Simulation summary

## AlAs (F-43m), in tension along [211], other stresses relaxed
DFT-r2SCAN results
volume change at 15% tensile strain: 8.7 %
volume change at 17.5% tensile strain: 10.4 %
volume change at 20% tensile strain: 12.3 %
volume change at 22.5% tensile strain: 14.3 %